Calculated properties

WMoTa2S8 (P3m1) ((0001) plane strained biaxially by -1.5%) was studied in r2SCAN meta-GGA, where its density of states within about 0.4 eV of the Fermi energy equals 0.303 states/eV per atom.

RuCo2NiSi8 (Cm) was studied in r2SCAN+rVV10, where its density of states within about 0.4 eV of the Fermi energy equals 0.325 states/eV per atom.

TaW2N3 (P-62c) ((0001) plane strained biaxially by -1.2%) was studied in DFT (PBEsol), where its density of states within about 0.4 eV of the Fermi energy equals 0.421 states/eV per atom, its E_strained − E_unstrained equals 7.475 meV atom⁻¹ and its half-trace of the in-plane stress tensor (compression negative) equals -9.991 GPa.

Within revTPSS, HfZrRuN3 (P2_1/m) (at the lattice parameters of HfZrNbN3) (remark: doubtful) is found to have a density of states within about 0.4 eV of the Fermi energy of 0.362 states/eV per atom.

Within DFT-LDA, Co2Pt5RuSi8 (Cm) is found to have a density of states within about 0.4 eV of the Fermi energy of 0.247 states/eV per atom.

Within r2SCAN+rVV10, Ta2NbMoSe8 (Imm2) (remark: doubtful) is found to have a density of states within about 0.4 eV of the Fermi energy of 0.553 states/eV per atom.

rock salt mercury telluride (Fm-3m) (initial structure: rock salt) was studied in rSCAN, where its density of states within about 0.4 eV of the Fermi energy equals 0.525 states/eV per atom.

Ti3CoSi8 (Pm-3m) (at the lattice parameters of CoNi3Si8) was studied in DFT (PBE), where its density of states within about 0.4 eV of the Fermi energy equals 0.572 states/eV per atom.

In4B4As3Sb5 (Pmm2) (uniaxial [100] strain of +1.5%) was studied in r2SCAN meta-GGA, where its density of states within about 0.4 eV of the Fermi energy equals 0.144 states/eV per atom, its E_strained − E_unstrained equals 1.170 meV atom⁻¹ and its uniaxial normal stress (compression negative) equals 1.122 GPa.

NbMo3S7Se (P3m1) ((0001) plane strained biaxially by -0.5%) was studied in PBE+D3(BJ) (remark: doubtful), where its density of states within about 0.4 eV of the Fermi energy equals 0.189 states/eV per atom.

Within DFT (PBE), ScRe6Ge6 (P6/mmm) (at the lattice parameters of ScMn6Ge6) is found to have a density of states within about 0.4 eV of the Fermi energy of 0.650 states/eV per atom.

ScNi6AsP3 (P-6m2) (uniaxial [0001] strain of -1.2%) was studied in r2SCAN meta-GGA, where its density of states within about 0.4 eV of the Fermi energy equals 0.516 states/eV per atom.